Calculated properties

Formula, Space group, System, Method, Exfoliation energy from HSE06 with the Tkatchenko–Scheffler correction [meV Å⁻²]
SbSiTe3, #148, "scheme: MBD-FI, parts: layers", HSE06+TS (on r2SCAN+rVV10's structures), 15.9